an unsupported 6-cation-layer HfO2 (101) slab cleaved from the tetragonal P42/nmc phase (indexed using lattice constants 3.6 × 3.6 × 5.2 Å, uncoated, 1 V_O and 2 Hf-site La per lateral cell of 45 Å², dopants confined to the second cation plane from the top) was studied in LDA on r2SCAN+rVV10 geometries (remark: the same calculation in r2SCAN+rVV10 missed its lab check; the doped film is only metastable; includes the doped film's leaving its phase with the dopants in the middle), where its dopant segregation energy (mid-film reference, negative when segregation is favored) equals 0.025 eV per La.